{"formula": "UIBr6", "sg": "C2/m", "xc": "r2SCAN+rVV10", "E_above_hull [meV/atom]": 35, "atomisation energy per atom [eV atom⁻¹]": 3.08, "crystallographic density D_x [g/cm^3]": 4.46, "heat of formation with spin-orbit effects included [eV atom⁻¹]": -1.051}
{"formula": "La2Pt2Si", "sg": "Immm", "xc": "r²SCAN", "silicon 3p occupation number per atom": 3.0, "centroid of the occupied Si 3p PDOS (E_F = 0) [eV]": -2.91}
{"formula": "Ta-Ni-Ga compound TaNi₁₄Ga", "sg": "P4/mmm", "xc": "r²SCAN", "mean atomic volume [Å³/atom]": 11.1}
{"formula": "CsHICl", "sg": "Pm", "xc": "r2SCAN+rVV10", "effective electron mass at 11° to the ab-plane normal [mₑ]": 0.43, "effective mass of electrons along the crystallographic b axis [mₑ]": 0.45, "electron effective mass m_e* at 11° from a [mₑ]": 0.72}
{"formula": "Ru2TiSi", "sg": "Fm-3m", "xc": "r2SCAN+SOC", "SO split-off energy [eV]": 0.082, "spin splitting of the valence band [meV]": 0.00, "k-linear spin-splitting coefficient of the valence band [eV Å]": 0.00, "conduction band spin-splitting energy [meV]": 0.00, "CB spin-splitting coefficient α [eV Å]": 0.00}
{"formula": "AgGa5Se8", "sg": "P-42m", "xc": "r2SCAN+rVV10", "selenium 4p band centre (filled states only, valence band top at zero) [eV]": -3.25}
{"formula": "Pt-Al compound Pt₂Al", "sg": "Pnma", "xc": "r²SCAN", "elastic constant C11 [GPa]": 321, "elastic constant C12 [GPa]": 179, "elastic constant C13 [GPa]": 159, "elastic constant C22 [GPa]": 330, "elastic constant C23 [GPa]": 192, "elastic constant C33 [GPa]": 313}
{"formula": "Hf3Rh2Zn3", "sg": "P-62m", "xc": "r²SCAN", "reflectance (λ = 450 nm) [%]": 53, "reflectance (λ = 550 nm) [%]": 51, "reflectance (λ = 633 nm) [%]": 59, "reflectance (λ = 650 nm) [%]": 62}
{"formula": "MgAu5Zn6", "sg": "Immm", "xc": "r²SCAN", "color coordinate L*": 88, "CIE a*": 2, "colour coordinate b*": 3, "C* value in CIELAB color space": 3}
{"formula": "BaRhIn4", "sg": "Pmma", "xc": "r²SCAN", "color coordinate L*": 82, "CIE a*": -2, "colour coordinate b*": 4, "C* value in CIELAB color space": 5}
{"formula": "yttrium silver selenide (Y₄AgSe₃)", "sg": "Cmmm", "xc": "r²SCAN", "remark": "metallic, and in good metals electrons carry most of the heat", "B/G ratio": 2.24, "v_l [km/s]": 4.45, "transverse wave speed c_T [km/s]": 2.36, "Debye velocity [km/s]": 2.63, "θ_D [K]": 270, "minimum lattice thermal conductivity [W/m-K]": 0.60}
{"formula": "cesium gold oxide (Cs₇Au₅O₂)", "sg": "Immm", "xc": "r²SCAN", "Au–O nearest-neighbor distance [Å]": 2.01, "Cs–O nearest-neighbor distance [Å]": 2.82, "Cs–Au nearest-neighbor distance [Å]": 3.60}